Calculated properties

[BLYP+D3(BJ)] Mg₂PI (R3̄m) (remark: without LO-TO splitting): maximum zone-center phonon frequency (no LO-TO splitting) = 320 cm^-1
[DFT-HSE06] cubic CdTe, +1.6% [110] uniaxial strain: theoretical smallest valence-to-conduction band gap at the same k-point = 1.510 eV [experimental value: unstrained CdTe (zinc blende, F-43m): band gap = 1.5 eV]